At the Eliashberg theory (on r2SCAN's linear response, with PBEsol's spin-orbit correction) level, Mo2 Tc1 W1 [Fm-3m] (spin-orbit: if heavy) shows a ξ0 (clean limit, r2SCAN + any SOC correction) of 17 nm, a superconducting gap variation across the Fermi surface (r2SCAN, SOC-corrected where applicable) of 33 % and a r2SCAN λ⟨ω²⟩ with spin-orbit correction where applied of 473 meV².
According to Eliashberg theory (on r2SCAN's linear response, with PBEsol's spin-orbit correction), Ta9 W1 [R-3m] (spin-orbit: if heavy) has a ξ0 (clean limit, r2SCAN + any SOC correction) of 55 nm, a superconducting gap variation across the Fermi surface (r2SCAN, SOC-corrected where applicable) of 28 % and a r2SCAN λ⟨ω²⟩ with spin-orbit correction where applied of 178 meV².